Calculated properties

cubic Al3GaP4 (P-43m, #215), Ta_{Ga}, an ordered alloy by r²SCAN → Q_Bader(Ta), q = +2 1.77 e, Q_Bader(Ta), q = +1 1.61 e, Q_Bader(Ta), q = 0 1.41 e